Within r2SCAN ΔSCF on HSE06 geometries, a Hf atom (bonded to 7 O at 1.96 to 2.40 Å; 0.3 Å into the amorphous SiO2 from the SiO2/HfO2 interface nearest the channel's lower face) in a stack of Si(001)/SiO2/HfO2 stack (remark: atoms' shifts narrowly missed their lab check; one small model of the interface; a final state kept from drawing electrons into an empty level; the frozen core made Hf's shifts 21% too large in test molecules; includes this model's interface dipole) is found to have a core-level shift (CLS) of Hf 4f from its mean binding energy at interior sites of the amorphous HfO2 of 0.07 eV.
Within HSE06 on r2SCAN geometries, a Ga atom (bonded to 4 O; 3.33 Å from the defect) at an O vacancy holding one H (charge -1; as H on metal; the missing O was bonded to 2 Ga; nearest metals Ga at 1.9 Å, Ga at 2.3 Å, Zn at 2.6 Å, Ga at 2.9 Å and Zn at 3.0 Å) in amorphous phase of In-Ga-Zn-O with 1:4:1 cation stoichiometry (remark: such values missed their lab check; a learned potential made the glass; metals trap two of the electrons, and in HSE06 such forms are almost never as stable as charge +1) is found to have a ⁷¹Ga C_Q of 12.4 MHz.
Within r2SCAN+rVV10, polar orthorhombic (Pca21) ZrO2 with Sc on 12.5% of the cation sites and Mo on 6.25% of the cation sites (stress-free, one quasi-random Zr26Sc4Mo2O64 cell) (remark: not checked against measurements; uncertain, as one strain is very soft) is found to have a Hill-averaged bulk modulus of 179 GPa and an arithmetic mean of the Voigt and Reuss shear moduli of 97 GPa.
Within HISS, the vacancy–Mg complex (V_{Ga}–Mg_{Ga}) in beta-gallium sesquioxide (on the 4-fold O-coordinated Ga site (mean Ga–O 1.84 Å) and the 6-fold O-coordinated Ga site (mean Ga–O 2.00 Å), magnetic moment 1 μB in the +1 charge state and 2 μB in the 0 state, metastable configuration for charges +1 and 0) (remark: the same atoms are lower as another defect; may be a broken-symmetry spin state; one charge is never the lowest (negative U); the pair isn't bound at some charges; the host also self-traps holes; such values missed their lab check) is found to have a vertical photoluminescence energy for hole capture at charge 0 of 0.38 eV and a vertical valence-band-to-defect transition energy, initial charge +1 of 3.14 eV.
The band of the antisymmetric deformation of CH3 bonded to Si (4 modes per cell) at the reacting site after the step O-H* + SiMe3(OEt) → O-SiMe2(OEt)* + CH4 on amorphous SiO2 with a surface OH density of 4.1 nm⁻² (1.5 nm² supercell) was studied in r2SCAN+rVV10 (remark: such values missed their lab check in r2SCAN+rVV10; one small patch, and a learned potential made the glass; the product may have lower forms), where its harmonic wave number of the lowest-energy mode in the band equals 1431 cm⁻¹ and its maximum harmonic wavenumber among the band's modes equals 1449 cm⁻¹.
The band of the C-H stretch of CH3 bonded to three Mo (one mode per cell) at the reacting site after the step OMe* → O* + CH3* (earlier: OMe is adsorbed alone) on bare Mo(110) (1.1 nm² cell) was studied in rev-vdW-DF2 (remark: such values missed their lab check in r2SCAN+rVV10; the product may have lower forms), where its harmonic vibrational frequency equals 2947 cm⁻¹.
Within r2SCAN, an O atom (bonded to 4 Zn; 3.72 Å from the defect) at interstitial H (charge -1; as a hydroxyl; nearest metals Zn at 2.5 Å, Zn at 2.5 Å, Zn at 2.8 Å, Zn at 2.9 Å and Ga at 3.0 Å) in amorphous GaZnO_x (Ga/Zn = 1/5) (remark: not checked against measurements; a learned potential made the glass; metals trap two of the electrons, and in HSE06 such forms are almost never as stable as charge +1; includes a lasting rearrangement of the glass; without the cell's charged background, about 0.2 eV higher per unit of positive charge; with the core hole its sign may differ) is found to have an initial-state O 1s core-level shift (CLS) from the mean O binding energy in the defect-free film of 0.09 eV and an initial-state O 1s core-level binding energy shift relative to the same atom in the defect-free structure of 0.11 eV.
H2* dissociation to 2 H* on Rh(211) pre-covered with 7.5 O atoms/nm² (1.07 nm² surface supercell) was studied in harmonic transition-state theory on RPBE//rev-vdW-DF2, where its log10 of the forward rate constant in s⁻¹ at 200 °C equals 12.9, its log10 of the forward rate constant in s⁻¹ at 300 °C equals 12.9, its log10 of the forward rate constant in s⁻¹ at 400 °C equals 12.9 and its log10 of the backward rate constant in site⁻¹ s⁻¹ at 300 °C and unit coverages equals 10.5.
A free-standing 0.67 nm thick (010) film of NiSi (space group Pnma) (4 atomic layers, with 3.5 Cl atoms/nm² adsorbed in an ordered layer on the top face) was studied in RPBE on rescaled r2SCAN geometries, where its density of states at the Fermi energy per conductor atom equals 0.380 states/(eV atom).
Within r2SCAN-D4//ωB97X-D3(BJ), the gas-phase protolysis GeH(OCH3)3 + CH3OH → Ge(OCH3)4 + H2 (remark: the same calculation in ωB97M-V missed its lab check on activation energies) is found to have a ΔH‡(298 K) relative to separated reactants on the singlet surface of 111.5 kJ mol⁻¹.
Within CCSD(T)//ωB97X-D3(BJ), the gas-phase dissociation TeCl(OtBu) → Te(OtBu) + Cl (remark: not checked against measurements) is found to have a BDE at 0 K of 2.73 eV.
An O atom (bonded to 2 In and 2 Zn; 3.75 Å from the defect) at interstitial H (charge -1; as a hydroxyl; nearest metals Zn at 2.2 Å, In at 2.3 Å, In at 2.4 Å, In at 2.6 Å and Zn at 2.7 Å) in amorphous InZnO_x (In/Zn = 2/1) was studied in LAK on r2SCAN geometries (remark: such values missed their lab check; a learned potential made the glass; it may ionize in a larger cell; metals trap two of the electrons, and in HSE06 such forms are almost never as stable as charge +1; includes a lasting rearrangement of the glass), where its electric quadrupole coupling constant C_Q of the O-17 nucleus equals 5.62 MHz.
Within r2SCAN ΔSCF, a Zr atom (bonded to 6 O at 2.03 to 2.31 Å and 1 F at 2.14 Å; bonded to the added F; 3.3 Å into the monoclinic ZrO2(010) from the electrode's outer plane) at F on O's site (2.0 Å into the monoclinic ZrO2(010) from the electrode's outer plane) in a stack of TiN(001)/m-ZrO2(010)/TiN(001) stack with 5.5 extra O atoms per nm² (remark: atoms' shifts narrowly missed their lab check; one small model of the interface; a final state screened by an electron from the metal, up to 1 eV under the poorly screened one; the oxide's binding energies are probably too high) is found to have an offset of the solid's Fermi-referenced Zr 3d binding energy from the vacuum-referenced Zr 3d ionization energy of gaseous ZrF4 of -8.82 eV.
Within optB86b-vdW on r2SCAN geometries, V on Si's site in TiSi (space group Pnma) (rich limits set by the pure elements or spontaneous vacancies, ignoring other compounds) (remark: not checked against measurements) is found to have a V impurity formation energy in the Ti-rich limit, referenced to bulk V of 0.98 eV and a V impurity formation energy in the Si-rich limit, referenced to bulk V of 2.52 eV.
Within r2SCAN+rVV10//rev-vdW-DF2, the dissociation of SiBr2Cl* into SiBr2* and Cl* on the Si-terminated HfSi(210) surface (lattice parameters b < c < a) (remark: not checked against measurements) is found to have a reaction energy at infinite separation of the adsorbed species of -0.34 eV.
Ruddlesden-Popper-type Ba4Hf3O10 (coherent (001) film at +2% biaxial strain, one I4/mmm domain, ideal R-P cell axes chosen so that a ≤ b, 0 K, strain held constant) was studied in r2SCAN+rVV10 with PBEsol's Born charges and ε∞ (remark: not checked against measurements; functionals give different space groups), where its out-of-plane dielectric constant between fields of ±1 MV/cm equals 20.8, its field-induced polarization perpendicular to the film at 1 MV/cm equals 1.75 μC cm⁻² and its energy-storage density W at 1 MV/cm normal to the film equals 0.88 J/cm³.
the gas-phase oxidative-addition pathway from RhCl3 + H2O to RhH(OH)Cl3 was studied in transition-state theory with Eckart tunneling on CCSD(T)//ωB97X-D3(BJ) (remark: the same calculation in ωB97M-V missed its lab check on rates; a ground state's spin is unsure; needs a change of spin, so may be far slower; may be far slower at low pressure; a path in another spin may be far faster; its basis overbinds saddles with such heavy atoms, so the barrier is probably too low), where its log10 of the high-pressure rate constant k∞ (cm³ molecule⁻¹ s⁻¹) on the triplet potential energy surface at T = 100 °C equals -30.5, its log10 of the high-pressure rate constant k∞ (cm³ molecule⁻¹ s⁻¹) on the triplet potential energy surface at T = 200 °C equals -26.8, its log10 of the high-pressure rate constant k∞ (cm³ molecule⁻¹ s⁻¹) on the triplet potential energy surface at T = 300 °C equals -24.2 and its log10 of the high-pressure rate constant k∞ (cm³ molecule⁻¹ s⁻¹) on the triplet potential energy surface at T = 400 °C equals -22.4.
Within rev-vdW-DF2, the reaction Ru(tmm)(CO)3* + O* → Ru(CO)3* + CH2C(CH2)CH2O* on Ru(10-11) (tmm: trimethylenemethane) (remark: this method puts whole depositions too far uphill; a ligand is bound by another atom than usual) is found to have a reaction energy at infinite separation of the adsorbed species of 0.47 eV.
A Cl atom (in Cl3Si; bonded to Si, and to Ga of the surface) of reacted SiCl4 (split into Cl3Si (on Ga and N) and Cl (on Ga)) on bare GaN(10-10) (coverage 1.01 per nm²) was studied in PBEsol ΔSCF on r2SCAN+rVV10 geometries (remark: its lab check passed, but had no case like this; other products may be lower), where its Cl 2p3/2 binding energy (referenced to the vacuum level of the adsorbate-free surface, calibrated to one measured line) equals 205.39 eV.
A C atom (in CH2O; bonded to 2 H and O, and to Al of the surface) of the adsorbed product of the step OMe* → H2C=O* + H* (earlier: OMe is adsorbed alone) on adsorbate-free Al(111) (coverage 0.91 × 10¹⁴ cm⁻²) was studied in RPBE ΔSCF on r2SCAN+rVV10 geometries (remark: its lab check passed, but had no case like this; the product may have lower forms), where its binding energy of the C 1s photoemission line (zero at the Fermi level, calibrated using one measured line) equals 284.85 eV.
Within rev-vdW-DF2, an ordered monolayer of the amine C10H6F17N (R-NH2 → RNH2*, R = 1H,1H,2H,2H-perfluorodecyl) on bare Ir(111) substrate (surface density 3.14 molecules per nm², 2 in each cell) (remark: this kind of calculation missed its lab check; such tilts were far too large) is found to have a mean chain tilt from the substrate normal of 37.5 deg.
a slab model of the tetragonal ZrO2 (101) surface (P42/nmc, free-standing, 6 cation layers) (planes indexed in a 3.6 Å × 3.6 Å × 5.2 Å cell, no surface passivation, 2 substitutional Ga (Zr site, top cation layer) and 1 vacant O site per 45 Å² cell) was studied in PBEsol on r2SCAN+rVV10 geometries (remark: the same calculation in r2SCAN+rVV10 missed its lab check; the doped film is only metastable with the dopants in the middle), where its energy change on moving Ga from the film's middle to the site, negative if favorable equals -0.529 eV per Ga.
The etch step *GaCl2 + HCl(g) → *GaCl2-Cl + H (on 1 P), where Cl is shared with Ga (HCl splitting its H-Cl bond; once the site has reacted with 2 HCl) on clean GaP(110) surface (surface unit cell of 1.25 nm²) was studied in rev-vdW-DF2//r2SCAN+rVV10 (remark: not checked against measurements), where its binding energy of the reactant on the surface before reaction (negative if bound) equals -0.58 eV and its E(product) − E(separated reactants) equals -0.81 eV.
Within r2SCAN-D4//ωB97X-D3(BJ), gaseous Ni(allyl)(hfac)⁻ (doublet, anion of: (allyl)(hexafluoroacetylacetonato)nickel) is found to have an electronic energy of the S = 3/2 state relative to the S = 1/2 state of 0.63 eV.